Simulation summary

| crystal | case | functional | remark | lower limit of the common logarithm of the Ru(0001)-to-TiO2 uptake-rate ratio at 150 °C | lower limit of the common logarithm of the Ru(0001)-to-TiO2 uptake-rate ratio at 350 °C | upper estimate of log10 of the uptake rate on Ru(0001) relative to TiO2 at 150 °C | upper estimate of log10 of the uptake rate on Ru(0001) relative to TiO2 at 350 °C |
|---|---|---|---|---|---|---|---|
| bare Ru(0001) surface relative to amorphous TiO2 with 4.1 OH nm⁻² | initial uptake of tricarbonyl(trimethylenemethane)ruthenium after the inhibitor 3-hexyne (100 Pa; a full layer wherever it stays), P_prec = 10 Pa | transition-state theory on r²SCAN+rVV10 (no better than guessing on published processes) | this method missed its lab check on sticking probabilities; first steps on ideal surfaces, not a film's selectivity; one patch of a glass that a learned potential made; the limits are for a further step that takes 1 s or no time; this approach missed its lab check on selectivity; uptake on Ru(0001) is rough; uptake on TiO2 is rough | 2.0 | -8.9 | 3.7 | -7.0 |